HISS+SOC predicts that monoclinic Bi1 S2 Se1 Y1 [#10] (remark: doubtful: it includes the strain energy of another functional's geometry) has a ΔH_mix relative to Bi2S2Se (R-3m) and Y2S2Se (R-3m) of -2.371 meV/atom.